First-principles data

With ωB97X-D3(BJ), we obtain for gaseous GaMe3(SMe2)⁺ (doublet, cation of: (dimethyl sulfide)trimethylgallium) a maximum C-Ga-S angle of 107 °.